* Mn3FeB4 (Pc, monoclinic): MACE-MPA-0 (machine-learned potential) arithmetic mean of the Voigt and Reuss shear moduli 202.3 GPa, VRH-averaged elastic modulus E 473.0 GPa, Γ-point frequency of the computational cell's topmost phonon branch 733.2 cm⁻¹, excess enthalpy over a mechanical mixture of I41/amd MnB and I41/amd FeB 10.98 meV atom⁻¹, Poisson's ratio from the Hill-averaged bulk and shear moduli 0.169, speed of sound (longitudinal, polycrystalline) 8.490 km/s
* Cd2Hg2SeTe3 (Pm): PET-OMat-S (machine-learned potential) arithmetic mean of the Voigt and Reuss shear moduli 13.06 GPa, VRH-averaged elastic modulus E 34.91 GPa, Poisson's ratio from the Hill-averaged bulk and shear moduli 0.337
* Na6H2ClF3 (Cm, monoclinic): SevenNet-l3i5 (machine-learned potential) arithmetic mean of the Voigt and Reuss shear moduli 19.37 GPa, VRH-averaged elastic modulus E 47.58 GPa, Γ-point frequency of the computational cell's topmost phonon branch 953.8 cm⁻¹, excess enthalpy over a mechanical mixture of P-3m1 Na3HF2 and P-3m1 Na3HCl2 37.67 meV atom⁻¹, Poisson's ratio from the Hill-averaged bulk and shear moduli 0.228, speed of sound (longitudinal, polycrystalline) 5.068 km/s
* MgIrZn (Imma): SevenNet-0 (machine-learned potential) arithmetic mean of the Voigt and Reuss shear moduli 29.30 GPa, VRH-averaged elastic modulus E 80.42 GPa, Poisson's ratio from the Hill-averaged bulk and shear moduli 0.372
* Mg5TiIr6 (Immm, orthorhombic): PET-OMAD-S (machine-learned potential) arithmetic mean of the Voigt and Reuss shear moduli 82.32 GPa, VRH-averaged elastic modulus E 211.5 GPa, Poisson's ratio from the Hill-averaged bulk and shear moduli 0.285, speed of sound (longitudinal, polycrystalline) 4.663 km/s, transverse sound velocity vt of the polycrystalline aggregate 2.558 km/s, ΘD (elastic) 347.8 K
* TiTa4C4 (I4/m, tetragonal): PET-OMat-S (machine-learned potential) arithmetic mean of the Voigt and Reuss shear moduli 146.9 GPa, VRH-averaged elastic modulus E 368.2 GPa, elastic constant C11 447.3 GPa, elastic constant C12 146.6 GPa, elastic constant C13 119.3 GPa, elastic constant C33 582.7 GPa
* Pt4Au3 (R-3m): PET-OMat-S (machine-learned potential) arithmetic mean of the Voigt and Reuss shear moduli 34.81 GPa, VRH-averaged elastic modulus E 98.40 GPa, elastic constant C11 266.7 GPa, elastic constant C12 164.0 GPa, elastic constant C13 150.1 GPa, elastic constant C33 249.8 GPa
* LaScCu2Ni2 (P-3m1): PET-OMat-S (machine-learned potential) arithmetic mean of the Voigt and Reuss shear moduli 18.54 GPa, VRH-averaged elastic modulus E 51.84 GPa, Γ-point frequency of the computational cell's topmost phonon branch 221.6 cm⁻¹, excess enthalpy over a mechanical mixture of P6/mmm LaScCu4 and P6/mmm LaScNi4 -9.123 meV atom⁻¹, Poisson's ratio from the Hill-averaged bulk and shear moduli 0.398, speed of sound (longitudinal, polycrystalline) 4.023 km/s
* Sr4PbS5 (I4/mmm, tetragonal): PET-MAD-S 1.6 (machine-learned potential) arithmetic mean of the Voigt and Reuss shear moduli 34.28 GPa, VRH-averaged elastic modulus E 84.83 GPa, elastic constant C11 97.65 GPa, elastic constant C12 45.51 GPa, elastic constant C13 19.07 GPa, elastic constant C33 121.5 GPa
* Nb6CuAsP (P-6, hexagonal): MACE-MPA-0 (machine-learned potential) (remark: doubtful: the cell is unstable against strain in DFT) arithmetic mean of the Voigt and Reuss shear moduli 56.24 GPa, VRH-averaged elastic modulus E 153.1 GPa, Poisson's ratio from the Hill-averaged bulk and shear moduli 0.361, speed of sound (longitudinal, polycrystalline) 5.598 km/s, transverse sound velocity vt of the polycrystalline aggregate 2.610 km/s, ΘD (elastic) 345.5 K
* Y6BiSe5 (C2/m, monoclinic): PET-OMat-S (machine-learned potential) arithmetic mean of the Voigt and Reuss shear moduli 27.82 GPa, VRH-averaged elastic modulus E 73.62 GPa, Poisson's ratio from the Hill-averaged bulk and shear moduli 0.323, speed of sound (longitudinal, polycrystalline) 4.139 km/s, transverse sound velocity vt of the polycrystalline aggregate 2.116 km/s, ΘD (elastic) 240.3 K
* HfNbCS (P-6m2, hexagonal): PET-OMat-S (machine-learned potential) arithmetic mean of the Voigt and Reuss shear moduli 116.5 GPa, VRH-averaged elastic modulus E 288.4 GPa, elastic constant C11 321.5 GPa, elastic constant C12 102.7 GPa, elastic constant C13 119.2 GPa, elastic constant C33 324.5 GPa
* Ru5Ir4 (I4/mmm, tetragonal): PET-MAD-S 1.6 (machine-learned potential) arithmetic mean of the Voigt and Reuss shear moduli 168.3 GPa, VRH-averaged elastic modulus E 416.7 GPa, elastic constant C11 506.7 GPa, elastic constant C12 104.8 GPa, elastic constant C13 182.5 GPa, elastic constant C33 431.0 GPa
* Na2TiF6 (P-31m): LDA arithmetic mean of the Voigt and Reuss shear moduli 26.98 GPa, VRH-averaged elastic modulus E 70.77 GPa, elastic constant C11 87.12 GPa, elastic constant C12 42.63 GPa, elastic constant C13 52.86 GPa, elastic constant C33 95.94 GPa
* Ge2Si7C (R3m): PET-OMAD-S (machine-learned potential) arithmetic mean of the Voigt and Reuss shear moduli 50.20 GPa, VRH-averaged elastic modulus E 127.5 GPa, elastic constant C11 156.3 GPa, elastic constant C12 57.88 GPa, elastic constant C13 50.95 GPa, elastic constant C33 202.8 GPa
* ZnAlGaSe2S2 (P222): r2SCAN arithmetic mean of the Voigt and Reuss shear moduli 32.06 GPa, VRH-averaged elastic modulus E 80.61 GPa, Poisson's ratio from the Hill-averaged bulk and shear moduli 0.257, speed of sound (longitudinal, polycrystalline) 4.892 km/s, transverse sound velocity vt of the polycrystalline aggregate 2.797 km/s, ΘD (elastic) 329.1 K
* CsKTl2Se4 (I422, tetragonal): PET-MAD-S 1.6 (machine-learned potential) arithmetic mean of the Voigt and Reuss shear moduli 11.89 GPa, VRH-averaged elastic modulus E 29.99 GPa, Γ-point frequency of the computational cell's topmost phonon branch 194.0 cm⁻¹, excess enthalpy over a mechanical mixture of I4/mcm KTlSe2 and I4/mcm CsTlSe2 12.77 meV atom⁻¹, Poisson's ratio from the Hill-averaged bulk and shear moduli 0.261, speed of sound (longitudinal, polycrystalline) 2.538 km/s
* KMgSbBr4Cl2 (C2, monoclinic): PET-OMat-S (machine-learned potential) arithmetic mean of the Voigt and Reuss shear moduli 5.33 GPa, VRH-averaged elastic modulus E 14.12 GPa, Γ-point frequency of the computational cell's topmost phonon branch 269.5 cm⁻¹, excess enthalpy over a mechanical mixture of P312 KMgSbCl6 and P312 KMgSbBr6 0.250 meV atom⁻¹, Poisson's ratio from the Hill-averaged bulk and shear moduli 0.324, speed of sound (longitudinal, polycrystalline) 2.577 km/s
* CdHgZn6Te3Se5 (Cm, monoclinic): Stillinger-Weber (force field) arithmetic mean of the Voigt and Reuss shear moduli 28.48 GPa, VRH-averaged elastic modulus E 74.79 GPa, Γ-point frequency of the computational cell's topmost phonon branch 313.0 cm⁻¹, excess enthalpy over a mechanical mixture of Cm CdHgZn6Te8 and Cm CdHgZn6Se8 22.30 meV atom⁻¹, Poisson's ratio from the Hill-averaged bulk and shear moduli 0.313, speed of sound (longitudinal, polycrystalline) 4.210 km/s
* WGaSe4 (C2/m, monoclinic): PET-OMat-S+D3(BJ) (machine-learned potential) arithmetic mean of the Voigt and Reuss shear moduli 24.70 GPa, VRH-averaged elastic modulus E 65.36 GPa, Γ-point frequency of the computational cell's topmost phonon branch 279.6 cm⁻¹, Poisson's ratio from the Hill-averaged bulk and shear moduli 0.323, speed of sound (longitudinal, polycrystalline) 3.567 km/s, transverse sound velocity vt of the polycrystalline aggregate 1.823 km/s
* CdInPSe (R3m, rhombohedral): PBEsol arithmetic mean of the Voigt and Reuss shear moduli 23.25 GPa, VRH-averaged elastic modulus E 61.66 GPa, elastic constant C11 95.34 GPa, elastic constant C12 42.15 GPa, elastic constant C13 37.96 GPa, elastic constant C33 105.3 GPa
* CdHg4SeTe4 (P1): Stillinger-Weber (force field) arithmetic mean of the Voigt and Reuss shear moduli 16.33 GPa, VRH-averaged elastic modulus E 43.61 GPa, Γ-point frequency of the computational cell's topmost phonon branch 218.5 cm⁻¹, excess enthalpy over a mechanical mixture of I-4 Cd5SeTe4 and I-4 Hg5SeTe4 -1.660 meV atom⁻¹, Poisson's ratio from the Hill-averaged bulk and shear moduli 0.335, speed of sound (longitudinal, polycrystalline) 2.930 km/s
* Ti5S4 (I4/m, tetragonal): PET-OMat-S (machine-learned potential) arithmetic mean of the Voigt and Reuss shear moduli 53.62 GPa, VRH-averaged elastic modulus E 136.0 GPa, elastic constant C11 149.1 GPa, elastic constant C12 92.18 GPa, elastic constant C13 50.05 GPa, elastic constant C33 199.2 GPa
* ordered Ga0.75Al0.25Se (P3m1, trigonal): PET-MAD-S 1.6+D3(BJ) (machine-learned potential) arithmetic mean of the Voigt and Reuss shear moduli 19.37 GPa, VRH-averaged elastic modulus E 48.41 GPa, elastic constant C11 99.63 GPa, elastic constant C12 27.14 GPa, elastic constant C13 10.09 GPa, elastic constant C33 36.38 GPa